Q: What does HSE06 ΔSCF on r2SCAN+rVV10 geometries give for a surface Si atom (bonded to 3 Si, and to Zr of the adsorbate; 0.2 Å below the adsorbate-free surface's top heavy atom) beside intact adsorbed ZrCp(NMe2)3 on clean Si(100)-p(2×2) surface with asymmetric dimers (adsorption density 0.85 nm⁻²) (remark: its lab check passed, but had no case like this; partly dissociated, with a bond stretched by over 18%)?
A: The Si 2p3/2 core-electron binding energy (CEBE) from the adsorbate-free substrate's vacuum level on a scale anchored to one measured line is 103.75 eV and the E_B(Si 2p3/2) − E_B(substrate Si 2p3/2) is -0.54 eV.

Q: What does ωB97X-D3(BJ) give for gaseous InMe(OH)⁻ (singlet, anion of: hydroxo(methyl)indium)?
A: The energy of zero-point vibrations is 1.243 eV, the lowest harmonic vibrational frequency is 50 cm^-1 and the highest harmonic vibrational frequency is 3861 cm^-1.

Task: estimate the ωB97M-V//ωB97X-D3(BJ) result for the gas-phase dissociative ionization e⁻ + TiCl(NMe2)2 → TiCl(NMe2)⁺ + NMe2 + 2 e⁻ (remark: not checked against measurements).
Answer: reaction threshold energy from thermochemistry at 0 K 10.15 eV

Task: estimate the ωB97M(2)//PBE0-D3(BJ) result for the gas-phase reaction [InMe2(OMe)]2 → 2 InMe2(OMe) (remark: not checked against measurements).
Answer: dissociation enthalpy at 298 K 209.1 kJ mol⁻¹

Q: What does r2SCAN+rVV10//rev-vdW-DF2 give for TiCl* on Si-terminated TiSi(210) (cell axes b < c < a) (remark: the same calculation in rev-vdW-DF2 missed its lab check)?
A: The ΔE_f (vs. Ti(s), HCl(g), H2(g)) is -1.66 eV.

Q: What does RPBE//rev-vdW-DF2 give for atomic Cl adsorbed on Mo(110) precovered with 23.2 B per nm² (1.12 nm² cell) (remark: the same calculation in rev-vdW-DF2 missed its lab check on clean surfaces)?
A: The E_ad (negative = bound) is -2.79 eV and the shift in adsorption energy vs. the clean surface (positive if weaker) is 1.05 eV.

Task: estimate the DFT (r2SCAN) result for an In atom (bonded to 5 O; to 6 O without the defect; 3.95 Å from the defect) at interstitial H (charge -1; as a hydroxyl; nearest metals In at 2.7 Å, In at 2.8 Å, In at 2.9 Å, In at 3.0 Å and Zn at 3.1 Å) in amorphous In-Ga-Zn oxide (In:Ga:Zn = 3:1:1) (remark: such values missed their lab check, which had only other elements; a learned potential made the glass; metals trap two of the electrons, and in HSE06 such forms are almost never as stable as charge +1; includes a lasting rearrangement of the glass).
Answer: nuclear quadrupole interaction constant C_Q(¹¹⁵In) 158 MHz and η_Q 0.69

Task: estimate the DFT (r2SCAN) result for an O atom (bonded to 1 In and 3 Zn; 3.86 Å from the defect) at interstitial H (charge -1; as H on metal; nearest metals Zn at 1.7 Å, Zn at 1.8 Å, Zn at 2.4 Å, Zn at 2.6 Å and Zn at 2.6 Å) in a-In–Ga–Zn–O with cation ratio In:Ga:Zn = 1:1:4 (remark: such values missed their lab check; a learned potential made the glass; usually not the lowest form at this charge).
Answer: ¹⁷O quadrupole coupling constant (C_Q) -3.24 MHz and η_Q 0.84

Q: What does r2SCAN-D4/SMD//B3LYP-D4 give for the attack of aqueous F⁻, accompanied by NH4⁺, on SiO2 (modeled by the SiF3-OSiH3 cluster) with rupture of the Si–O bond (explicit solvation by 3 extra waters, 1 molar etchant in preassociated form, associative channel) (remark: this method missed its lab check)?
A: The Gibbs free energy of activation ΔG‡ at 25 °C for the greatest climb from the reactants or any previously reached minimum is 28.4 kJ mol⁻¹ and the log10 k (Eyring, per bond, k in s⁻¹, 25 °C, 1 M preassociated etchant) is 7.8.

Q: What does LAK on r2SCAN geometries give for an O atom (bonded to 2 Ga and 1 Zn at 1.84 to 1.93 Å) in a-InGaZnO4 at a low density of 5.24 g/cm³ (quenched, defect-free, sample ID 1) (remark: such values missed their lab check; a learned potential made the glass)?
A: The ¹⁷O quadrupole coupling constant (C_Q) is 4.15 MHz.

Task: estimate the harmonic transition-state theory on r2SCAN+rVV10//rev-vdW-DF2 result for the reaction Al(N(CH3)2)2(Cp)* → Al(N(CH3)2)(Cp)* + N(CH3)2* on Al-terminated Al3Ti(110) (remark: the same calculation in rev-vdW-DF2 missed its lab check on barriers).
Answer: lg(k_fwd/s⁻¹) at 200 °C 8.5, lg(k_fwd/s⁻¹) at 300 °C 9.3, lg(k_fwd/s⁻¹) at 400 °C 9.9, log10 of the reverse rate coefficient in s⁻¹ per surface site at 300 °C, for unit coverages of the reacting species 4.3 and base-10 logarithm of the reactive sticking coefficient at 300 °C 0.0

Task: estimate the PBEsol + Boltzmann transport with a constant mean free path result for ZrTi2H4 (Fd-3m) (r2SCAN structure) (remark: the same calculation in r2SCAN missed its lab check; its Fermi surface is small, so slight doping could change this greatly).
Answer: ordinary low-field Hall coefficient R_H at 295 K (negative for electrons) 3.28 ×10⁻¹⁰ m³/C

Q: What does CCSD(T)//ωB97X-D3(BJ) give for the gas-phase dissociative ionization e⁻ + BCl2(OMe) → BCl(OMe) + Cl⁺ + 2 e⁻ (remark: not checked against measurements)?
A: The reaction threshold energy from thermochemistry at 0 K is 18.03 eV.

Q: What does DD-RSH-CAM give for As on Ge's site in alpha-quartz GeO2 (P3121) (remark: the host's gap may be too wide; this method missed its lab check)?
A: The E(1−/1+) - E_VBM is 6.46 eV and the E_CBM - E(1−/1+) is 2.21 eV.

Q: What does DFT (r2SCAN) give for an O atom (bonded to 2 In and 2 Zn; to 2 In and 1 Zn without the defect; 3.08 Å from the defect) at interstitial H (charge +1; as a hydroxyl; nearest metals Zn at 2.6 Å, In at 2.8 Å, Zn at 2.8 Å, In at 2.9 Å and Ga at 3.0 Å) in amorphous In-Ga-Zn oxide (In:Ga:Zn = 5:1:3) (remark: not checked against measurements; a learned potential made the glass; includes a lasting rearrangement of the glass; without the cell's charged background, about 0.2 eV higher per unit of positive charge; with the core hole its sign may differ)?
A: The initial-state oxygen 1s core-electron binding energy minus its mean value in the film without defects is 0.18 eV and the initial-state chemical shift of the O 1s XPS binding energy from the same atom's defect-free value is 0.47 eV.

Task: estimate the ωB97M-V//r2SCAN+rVV10 result for NO adsorbed on 4H-SiC(0001), with one H on each top Si atom (coverage 1.02 per nm², intact) (remark: not checked against measurements; at best metastable, as a reacted form is lower in r2SCAN+rVV10).
Answer: energy of adsorption, negative when adsorption is favorable -0.09 eV

Task: estimate the r2SCAN+rVV10 with HSE06 band edges result for W-site Ce in tungstenite (WS2) (P63/mmc, #194) (remark: not checked against measurements).
Answer: zero-phonon line energy E_ZPL for capture of a hole by the defect with charge -2 0.81 eV, d_FC (hole capture, initial charge state -2) 0.02 eV and emission FWHM at 300 K for hole capture in charge state -2 0.07 eV

Q: What does PBEsol ΔSCF on r2SCAN+rVV10 geometries give for an O atom (in CO2; bonded to C) of reacted CO2 (turned into C2H3O2 (with CH3 from the slab, on Si)) on α-cristobalite SiO2(101) with 4.9 Si-CH3 per nm² (coverage 0.61 per nm²) (remark: not checked against measurements; other products may be lower)?
A: The ΔE_B(O 1s) relative to C-bonded O in CO2 gas is -4.40 eV.

Task: estimate the HSE06 on r2SCAN geometries result for an O atom (bonded to 1 In and 3 Zn; 2.82 Å from the defect) at interstitial H (charge -1; as a hydroxyl; nearest metals Ga at 2.4 Å, Zn at 2.6 Å, In at 2.9 Å, Zn at 3.0 Å and Zn at 3.0 Å) in a-In–Ga–Zn–O with cation ratio In:Ga:Zn = 1:3:2 (remark: such values missed their lab check; a learned potential made the glass; metals trap two of the electrons, and in HSE06 such forms are almost never as stable as charge +1; includes a lasting rearrangement of the glass).
Answer: ¹⁷O quadrupole coupling constant (C_Q) 1.71 MHz

Task: estimate the PBEsol (partly with r2SCAN force constants) + T-matrix and Boltzmann transport result for interstitial H in cubic BAs (F-43m) (neutral, 1 unpaired electron, 1e20 defects/cm³) (remark: the same calculation in r2SCAN missed its lab check; leaves out scattering by the defect's spin or reorientation; from a small supercell, whose images affect the defect strongly; rough, as an atom is too loosely held to be harmonic).
Answer: κ_ph at 300 K for a 20 nm phonon-boundary scattering length 19.6 W/(m·K), κ_ph at 300 K for a 100 nm phonon-boundary scattering length 56.6 W/(m·K) and κ_ph at 300 K for a 1000 nm phonon-boundary scattering length 120 W/(m·K)

Task: estimate the PBE0-D3(BJ) result for the gas-phase reaction [Zr(NMe2)4]2 → 2 Zr(NMe2)4 (remark: not checked against measurements).
Answer: dissociation enthalpy at 298 K 73.4 kJ mol⁻¹ and ΔS(298 K, 1 bar) for the reaction 282 J/(mol K)

Q: What does optB88-vdW//rev-vdW-DF2 give for CH2NH2 on the Si-terminated PtSi(011) surface (axes b < a < c) (remark: the same calculation in rev-vdW-DF2 missed its lab check)?
A: The E_form (ref. CH4(g), NH3(g), H2(g)) is 0.19 eV.

Q: What does BEEF-vdW on rescaled rev-vdW-DF2 geometries give for Cl in place of one N atom in the top plane of the N-terminated ε-TaN(10-11) surface (Cl does not stay on-site when relaxed) (remark: the same calculation in rev-vdW-DF2 missed its lab check on pure metals; metastable, as the impurity lies lower away from the site)?
A: The substitution energy (Cl taken from gaseous HCl minus ½ H2, N returned to gaseous NH3 minus 3/2 H2) is -0.02 eV and the E_seg (vs. equivalent site 4.8 Å deep, negative when this site is preferred) is -5.82 eV.

Task: estimate the ωB97X-D3(BJ) result for gaseous AlBrI2⁻ (doublet, anion of: bromodiiodoaluminium).
Answer: energy of zero-point vibrations 0.074 eV